Calculated properties

* the second transition state in the aqueous cleavage of the Ge-O bond of Ge(OH)3-OSiH3 (a cluster model of SiGe's oxide) by F⁻, 1 further explicit water, etchant at 1 mol/L, associative path; at this point: Ge-O breaks: ωB97M-V/SMD//B3LYP-D4 Wiberg bond index of the Ge–O bond to the leaving group 0.08, IAO charge on the central Ge atom 1.82 e, net atomic charge of the leaving O from IAO population analysis -1.08 e
* the second transition state in the aqueous cleavage of the Si-O bond of Si(OSiH3)2(CH3)-OSiH3 (a cluster model of a low-k organosilicate) by water (helped by F⁻), 3 further explicit waters, etchant at 1 mol/L, associative path; at this point: 2 H transfers: B3LYP-D4/C-PCM Si-O bond distance (bond to the leaving group) 1.820 Å, magnitude of the imaginary wavenumber 421 1/cm
* clean, distorted cubic TaN(100) surface, surface Ta atom (bonded to 5 N and H, and to C of the adsorbate; 0.6 Å below the adsorbate-free surface's top heavy atom; one of 2 alike) beside intact adsorbed AlEt3, coverage 0.65 per nm²: PBEsol ΔSCF on r²SCAN+rVV10 geometries (remark: its lab check passed, but had no case like this; the thin slab distorts; the surface is metastable, as it has a lower form; the slab is probably too thin, so it may be 0.4 eV off) binding energy offset of the tantalum 4f7/2 photoemission peak from the substrate's own peak -0.17 eV
* In0.5Ga0.5As(110) (clean surface), surface As atom (bonded to 2 Ga and In, and to O of the adsorbate; 0.5 Å below the adsorbate-free surface's top heavy atom) beside reacted H2O2 (split into OH (on As) and OH (on Ga)), coverage 0.69 per nm²: HSE06 ΔSCF on r²SCAN+rVV10 geometries (remark: its lab check passed, but had no case like this; the alloy is an ordered stand-in; its calibration, in a metal, may not carry over; other products may be lower) As 3d5/2 core ionization energy (relative to the vacuum level of the surface with no adsorbate, calibrated using one experimental peak) 46.76 eV
* a-GaZnO (Ga:Zn = 1:5), O atom (bonded to 3 Ga; 2.44 Å from the defect) at an O vacancy holding one H (charge -1; as H on metal; the missing O was bonded to 1 Ga and 3 Zn; nearest metals Ga at 1.6 Å, Zn at 1.8 Å, Zn at 2.1 Å, Zn at 2.7 Å and Ga at 3.2 Å): r2SCAN (remark: not checked against measurements; a learned potential made the glass; metals trap two of the electrons, and in HSE06 such forms are almost never as stable as charge +1; without the cell's charged background, about 0.2 eV higher per unit of positive charge; with the core hole its sign may differ) initial-state O 1s binding energy relative to the average for oxygen in the defect-free film -0.03 eV, O 1s BE shift (initial state only, same atom, defective minus pristine) -0.28 eV
* Ge-Ge bond cleavage by HF in the germanium cluster model GeH2(GeH3)-GeH3 in water, no further explicit waters, etchant at 1 mol/L, direct path with no adduct: PBE0-D3(BJ)/SMD//B3LYP-D4 (remark: this method missed its lab check) reactant-complex free energy at 25 °C, referenced to the free reactants 19.4 kJ mol⁻¹, TS ΔG relative to infinitely separated reactants, Ge-F bond formation, Ge-Ge bond cleavage and H transfer, 25 °C 193.9 kJ mol⁻¹, Gibbs free energy of the product complex relative to the separated reactants at 25 °C 13.8 kJ mol⁻¹
* gaseous TaFCl2, name: dichlorofluorotantalum: binary-encounter-Bethe (BEB) theory on G0W0 levels//ωB97X-D3(BJ) (remark: not checked against measurements; a ground state's spin is unsure; spin-contaminated) total electron impact ionisation cross-section at 50 eV 12.1 Å², total electron impact ionisation cross-section at 70 eV 12.7 Å², total electron impact ionisation cross-section at 100 eV 12.3 Å², total electron impact ionisation cross-section at 200 eV 9.78 Å², total electron impact ionisation cross-section at 500 eV 5.77 Å², total electron impact ionisation cross-section at 1000 eV 3.51 Å²
* bare (100)-oriented copper surface, ordered monolayer of the carboxylic acid C12H22O2 (R-COOH → RCOO* + ½ H2, R = undec-10-enyl): r²SCAN+rVV10 on rev-vdW-DF2 geometries (remark: not checked against measurements; a small difference, which magnifies errors) grafting energy per additional molecule between grafting densities of 3.94 and 4.51 nm⁻² (negative = favourable) -1.8 eV, grafting energy per additional molecule between grafting densities of 4.51 and 5.26 nm⁻² (negative = favourable) -2.5 eV
* amorphous InGaZnO4, interstitial H (charge 0; as H on metal; nearest metals Zn at 1.7 Å, Zn at 2.0 Å, Ga at 2.7 Å, Zn at 2.9 Å and In at 3.2 Å): HSE06 (remark: not checked against measurements; a learned potential made the glass) energy relative to the average of the two neighboring charge states, positive if this configuration is never stable, with only the hydride counted at -1 2.07 eV
* rutile GeO2 (P42/mnm) doped with W on 2.08% of the Ge sites (7.5×10²⁰ cm⁻³), periodic array of neutral dopants, at the undoped r2SCAN lattice, site symmetry mmm, no spin-orbit coupling: r2SCAN (remark: not checked against measurements; another form is close in energy, and other methods may prefer it; dopant states pin the Fermi level, so the carrier count is an estimate) mean energy of the second-lowest minority-spin W d level in the conduction band above the valence band edge 4.48 eV, minimum of the second-lowest minority-spin W d-derived conduction-band level relative to the valence band maximum 4.34 eV, upper edge of the second-lowest spin-minority W d level lying in the CB, above E_VBM 4.65 eV, filling of the second-lowest minority-channel W d resonance in the conduction band 0.0 %, fraction on W of the second-lowest minority-spin W d level in the conduction band 65 %
* AlN(10-10), with one OH on each top Al and one H on each top N, Si atom (in SiH3; bonded to 3 H, and to O of the surface) of the adsorbed product of the step O-H* + SiH3(NiPr2) → O-SiH3* + HNiPr2, coverage 1.08 per nm²: r²SCAN on r²SCAN+rVV10 geometries (remark: the surface is metastable, as it has a lower form; the product may have lower forms) Si Bader charge (ground state) 2.80 e, QTAIM charge of Si in the presence of the core hole, including the hole's charge 2.24 e, increase in the adsorbate's Bader electron population with the core hole (an overestimate of the charge transfer) 0.26
* a-GaZnO (Ga:Zn = 2:1), Ga atom (bonded to 4 O; 3.67 Å from the defect) at an O vacancy (charge +2; the missing O was bonded to 2 Ga and 1 Zn; nearest metals Zn at 2.2 Å, Ga at 2.9 Å, Ga at 3.4 Å, Ga at 3.4 Å and Zn at 3.4 Å): LAK on r²SCAN geometries (remark: such values missed their lab check; a learned potential made the glass; includes a lasting rearrangement of the glass; the sign means little, as η is near 1) ⁷¹Ga quadrupolar coupling constant C_Q 16.2 MHz